Simulation summary

Compound	Symmetry	System	Theory	Remark	Result
åkermanite-type Ba₂MnGe₂O₇	-	(001) surface	the study of adsorption in HSE06 (starting from r²SCAN's structures)	-	adsorption energy of CO by HSE06 -0.20 eV; adsorption energy of H2O by HSE06 -0.94 eV; adsorption energy of CO less that of H2O by HSE06 0.74 eV
Rb3GdBr6	C2	(001) surface	r²SCAN+rVV10	may be polar	surface energy 0.28 J/m²